We ran PET-OMat-S (machine-learned potential) on Cd2Co3N2Ni3 (P-4m2, #115) and found that its E_form is -0.03 eV/atom.
We ran DFT-PBEsol on GeO4Si (C222_1, #20) (remark: doubtful: it includes the strain energy of another functional's geometry) and found that its E_form is -2.23 eV/atom.
We ran BLYP+D3 on Mg2ZnO3 (P-3m1) (remark: doubtful: it includes the strain energy of another functional's geometry) and found that its E_form is -2.58 eV/atom.
We ran optB88-vdW on InAgO (Pma2) and found that its E_form is -0.50 eV/atom.